MoCl5 adsorbed on a full inhibitor layer of ethanol (bound by EtOH + OH* → C2H5O* + H2O; 3.4 per nm²), less one molecule per cell, on a-SiO2 (4.1 OH/nm²) (supercell area of 1.45 nm²) was studied in transition-state theory on HSE06-D3(BJ)//r²SCAN+rVV10 (remark: not checked against measurements; one patch of a glass that a learned potential made; the slab has a lower form; with estimated vibrations), where its kB T² d ln k_des/dT for molecular desorption at 400 °C equals 1.06 eV, its common logarithm of k_des in s⁻¹ for the molecularly adsorbed species leaving intact at 250 °C equals 7.4, its common logarithm of k_des in s⁻¹ for the molecularly adsorbed species leaving intact at 400 °C equals 9.7 and its common logarithm of k_des in s⁻¹ for the molecularly adsorbed species leaving intact at 550 °C equals 11.1. Within LAK with a full core hole on r²SCAN geometries, an O atom (neighbours Zn at 1.84 Å (which has 3 O), Zn at 1.94 Å (5 O), In at 2.03 Å (6 O)) in a-InGaZnO4 obtained at a quenching rate of 270 K ps⁻¹ (defect-free quenched configuration #3, spectral broadening 1 eV, measured ZnO peak used as the energy calibration standard) (remark: not checked against measurements; a learned potential made the glass) is found to have an O K-edge absorption intensity at the top of peak 1 of 3 (as a cross section) of 0.82 Mb, an O K-edge XAS peak cross-section (peak 2 of 3) of 0.71 Mb and an absolute height of the 3rd of 3 oxygen K-edge absorption peaks of 0.79 Mb.